First-principles data

Calculations on a neutral vacant Pt site (next to 8 Pt and 4 Zr) in tetragonal CaZrPt6 (P4/mmm) (32-site supercell, all Δμ = 0 relative to the elemental phases) with PET-OMat-S (machine-learned potential) yield a defect formation energy of 1.80 eV.
Calculations on a neutral vacant N site (next to 1 Ge and 2 Si) in hexagonal ordered Ge1.5Si1.5N4 (P-6) (28-site supercell, all Δμ = 0 relative to the elemental phases) with MACE-MPA-0 (machine-learned potential) yield a defect formation energy of 3.66 eV.
With PBE+D3, we obtain for a neutral S-on-Zn antisite (site 5 of 6) in Zn3S2Se (P3m1) (36-atom cell, from the pure elements) (remark: doubtful: it includes the strain energy of another functional's geometry) a defect formation energy of 3.26 eV.
With PBEsol, we obtain for the neutral Mo self-interstitial in hexagonal ordered W0.5Mo0.5S2 (P-6m2) (24-site supercell, all Δμ = 0 relative to the elemental phases) (remark: doubtful: it includes the strain energy of another functional's geometry) a defect formation energy of 2.53 eV.
With PET-OMat-S (machine-learned potential), we obtain for a neutral F vacancy in CaF2 (I4/mmm) (under +1% of biaxial strain in the (001) plane, 24-atom cell, Ca-rich) a defect formation energy of 0.86 eV.
With SevenNet-l3i5 (machine-learned potential), we obtain for a neutral W interstitial in W2Mo2Se5Te3 (Cm) (24-atom cell, from the pure elements) (remark: doubtful: it includes the strain energy of another functional's geometry) a defect formation energy of 3.23 eV.
Calculations on a neutral Sn-on-Ge antisite in Sn2GeSi5 (R3m) (32-atom cell, from the pure elements) with r2SCAN (remark: doubtful: it includes the strain energy of another functional's geometry) yield a defect formation energy of 0.36 eV.
Calculations on a neutral vacant Bi site in a sheet of BiScSeTe2 (20-site supercell, all Δμ = 0 relative to the elemental phases) with PET-OMAD-S (machine-learned potential) yield a defect formation energy of 1.44 eV.